First-principles data

Q: What does r²SCANh give for CaTiGe2O7 (C2) (ε_biax = +1% in the (001) plane)?
A: The calculated lowest direct bandgap is 4.592 eV.

Task: estimate the HSE06@PBE result for MgZn5S3Te3 (P3m1) (uniaxial strain ∥ [11-20]: +1.5%, transverse dimensions constant).
Answer: calculated lowest direct bandgap 1.257 eV